First-principles data

Calculations on CuGa2GeO5 in P3m1 with rev-vdW-DF2 (remark: doubtful: the cells may be in different spin or electronic states, so their differences needn't come from the stated change) yield an electronic DOS in a window of about ±0.2 eV centered on the Fermi energy of 0.428 states/eV per atom.

Calculations on intermetallic Ni3Cu4 in R3m with EAM (force field) yield a cell volume per atom of 11.4 Å³ per atom.

With PET-MAD-S 1.6 (machine-learned potential), we obtain for ZnGa2Po4 in Aem2 an incompressibility of 31 GPa.

Calculations on intermetallic Pd2Al in P63/mmc with r²SCAN yield an electronic DOS in a window of about ±0.2 eV centered on the Fermi energy of 0.271 states/eV per atom.